First-principles data

Formula & Symmetry & System & Theory & Median free path of the heat carriers [nm] & Thermal-conductivity-weighted median phonon group velocity [km/s] & Median τ of heat-carrying phonons [ps] \\
\hline
FeH6Sr2 & Fm-3m & calculated at 300 K & DFT-r2SCAN & 73 & 3.0 & 23 \\
CuO4PtZn & Imma & calculated at 300 K & DFT-r2SCAN & 170 & 2.7 & 53 \\
33R-carborundum & R3m & calculated at 300 K & DFT-r2SCAN & 520 & 7.0 & 64 \\
DyRbS2 & R-3m & calculated at 600 K & r2SCAN+rVV10 & 12 & 2.0 & 6.0 \\